Calculated properties

RPBE on rescaled r2SCAN geometries gives a free-standing wire, 0.73 nm across and running along [10-10], of tantalum(III) nitride in P-6m2, hexagonal (20-atom Ta10N10 repeat unit) a broadened density of states at the Fermi level (EF in the band gap) of 0.136 states/(eV atom).
RPBE on rescaled PBEsol geometries gives a freestanding 0.42-nm-thick (100)-oriented thin film of cobalt monoaluminide in Pm-3m, cubic (atomic layers: 3, termination: Al on both faces) a DOS at EF of 0.667 states/(eV atom).
RPBE on rescaled PBEsol geometries gives a free-standing 0.73 nm diameter [111] nanowire of Pt in Fm-3m (19 atoms per repeat) a DOS at EF of 1.57 states/(eV atom).
r2SCAN on PBEsol geometries gives a random distribution of C on the N sublattice of ditungsten nitride in I4_1/amd, tetragonal (9% of N sites, equivalent to 3.1 per 100 total lattice sites) a DOS at EF of 0.52 states/(eV atom).
PBEsol on rescaled r2SCAN geometries predicts that a freestanding 0.67-nm-thick (110)-oriented thin film of elemental rhodium in Fm-3m, cubic (5 monolayers) (remark: functionals differ widely on its moments) has a DOS at EF of 2.05 states/(eV atom).
r2SCAN on PBEsol geometries predicts that randomly placed P atoms on Si sites in CoSi2 in Fm-3m (12.1 per 100 lattice sites, or 18% of the Si sites) has a DOS at EF of 0.26 states/(eV atom).
RPBE on rescaled r2SCAN geometries gives a free-standing 0.72 nm thick (100) film of Cu in Fm-3m (4 atomic layers) a DOS at EF of 0.346 states/(eV atom).
RPBE on rescaled PBEsol geometries gives a free-standing wire, 0.98 nm across and running along [2-1-10], of cobalt metal in P6_3/mmc, hexagonal (18 atoms per period) (remark: a lower magnetic state may have been missed) a DOS at EF of 1.05 states/(eV atom).
RPBE on rescaled r2SCAN geometries gives a free-standing wire, 1.09 nm across and running along [100], of nickel monosilicide in Pnma, orthorhombic (40-atom Ni20Si20 repeat unit) (remark: partly reconstructed from the ideal cut) a DOS at EF of 0.338 states/(eV atom).
RPBE on rescaled r2SCAN geometries gives a free-standing 4.97 nm thick (0001) film of Os in P63/mmc (23 atomic layers) a DOS at EF of 0.718 states/(eV atom).
RPBE on rescaled r2SCAN geometries gives a free-standing 0.73 nm thick (111) film of W in Im-3m (8 atomic layers) (remark: functionals differ widely on its moments) a DOS at EF of 1.25 states/(eV atom).
PBEsol on rescaled r2SCAN geometries gives a free-standing wire, 1.2 nm across and running along [110], of ruthenium monoaluminide in Pm-3m, cubic (36-atom Al18Ru18 repeat unit) (remark: functionals differ widely on its moments) a DOS at EF of 1.03 states/(eV atom).
LDA on PBEsol geometries predicts that randomly distributed H interstitials in molybdenum in Im-3m, cubic (concentration of 6.0 per 100 host sites) has a DOS at EF of 0.63 states/(eV atom).
DFT (PBEsol) predicts that a random distribution of carbon vacancies in tantalum(IV) carbide in Fm-3m, cubic (12% of C sites, equivalent to 5.8 per 100 total lattice sites) has a DOS at EF of 0.31 states/(eV atom).
DFT (PBEsol) gives a random distribution of Pd on the Al sublattice of AlPd in P2_13, cubic (12% of Al sites, equivalent to 6.2 per 100 total lattice sites) a DOS at EF of 0.36 states/(eV atom).
RPBE on rescaled r2SCAN geometries gives a free-standing 1.55 nm diameter [111] nanowire of RhAl in Pm-3m (74 atoms per repeat, as Al37Rh37) (remark: a slightly lower magnetic state may exist) a DOS at EF of 0.662 states/(eV atom).
PBEsol on rescaled r2SCAN geometries predicts that a freestanding 1.13-nm-thick (110)-oriented thin film of aluminium in Fm-3m, cubic (8 monolayers) has a DOS at EF of 0.448 states/(eV atom).
LDA on PBEsol geometries predicts that randomly placed Nb atoms on Al sites in Al3Nb in I4/mmm (D022 structure, 3.1 per 100 lattice sites, or 4% of the Al sites) has a DOS at EF of 0.21 states/(eV atom).
DFT (PBEsol) predicts that a random distribution of hafnium vacancies in hafnium(III) nitride in Fm-3m, cubic (6% of Hf sites, equivalent to 2.9 per 100 total lattice sites) has a DOS at EF of 0.27 states/(eV atom).
RPBE on rescaled r2SCAN geometries predicts that a free-standing wire, 0.55 nm across and running along [001], of titanium monosilicide in Pnma, orthorhombic (8-atom Ti4Si4 repeat unit) has a DOS at EF of 0.831 states/(eV atom).
LDA on PBEsol geometries gives antisite disorder in VSi2 in P6222 (long-range order parameter 0.90, where 1 is ordered and 0 random) a DOS at EF of 0.54 states/(eV atom) and an excess energy per atom over the defect-free crystal of 0.107 eV atom⁻¹.
PBEsol on rescaled r2SCAN geometries gives a free-standing wire, 0.63 nm across and running along [001], of tungsten silicide in I4/mmm, tetragonal (18-atom W6Si12 repeat unit) a DOS at EF of 0.642 states/(eV atom).
LDA on PBEsol geometries gives a random distribution of scandium vacancies in scandium trialuminide in Pm-3m, cubic (12% of Sc sites, equivalent to 2.9 per 100 total lattice sites) a DOS at EF of 0.33 states/(eV atom).
PBEsol + non-self-consistent spin-orbit coupling on rescaled r2SCAN geometries gives a freestanding 0.46-nm-thick (111)-oriented thin film of trimolybdenum silicide in Pm-3n, cubic (atomic layers: 7, termination: Si on both faces) a DOS at EF of 1.00 states/(eV atom).
r2SCAN on PBEsol geometries gives antisite disorder in TiSi2 in Cmcm (long-range order parameter 0.91, where 1 is ordered and 0 random) a DOS at EF of 0.30 states/(eV atom) and an excess energy per atom over the defect-free crystal of 0.098 eV atom⁻¹.
r2SCAN on PBEsol geometries gives a random distribution of Al on the Pt sublattice of Al3Pt2 in P-3m1, trigonal (15% of Pt sites, equivalent to 6.0 per 100 total lattice sites) a DOS at EF of 0.18 states/(eV atom).
RPBE on rescaled r2SCAN geometries gives a freestanding 1.12-nm-thick (10-10)-oriented thin film of molybdenum monophosphide in P-6m2, hexagonal (8 atomic layers thick, inequivalent surfaces, P-terminated top covered by an ordered fluorine overlayer at 9.7 atoms nm⁻²) a N(EF) per atom of the conductor of 0.584 states/(eV atom).
DFT (r2SCAN) predicts that a freestanding 0.81-nm-thick (110)-oriented thin film of nickel monoaluminide in Pm-3m, cubic (4 monolayers) has a DOS at EF of 0.498 states/(eV atom).
PBEsol on rescaled r2SCAN geometries gives a free-standing 1.8 nm thick (110) film of TiN in Fm-3m (12 atomic layers) (remark: functionals differ widely on its moments) a DOS at EF of 0.462 states/(eV atom).
RPBE on rescaled r2SCAN geometries predicts that a freestanding 1.15-nm-thick (111)-oriented thin film of columbium in Im-3m, cubic (12 monolayers) (remark: functionals differ widely on its moments) has a DOS at EF of 1.14 states/(eV atom).
DFT (r2SCAN) gives a free-standing wire, 0.56 nm across and running along [100], of moly disilicide in I4/mmm, tetragonal (6-atom Mo2Si4 repeat unit) (remark: partly reconstructed from the ideal cut) a broadened density of states at the Fermi level (EF in the band gap) of 0.172 states/(eV atom).
RPBE on rescaled r2SCAN geometries gives a freestanding 0.62-nm-thick (111)-oriented thin film of nickel disilicide in Fm-3m, cubic (6 atomic layers, Si termination top and bottom, bulk-truncated d12(Si–Ni) = 0.78 Å, ordered O adatoms (8 nm⁻²) on the top face only) a N(EF) per atom of the conductor of 0.331 states/(eV atom).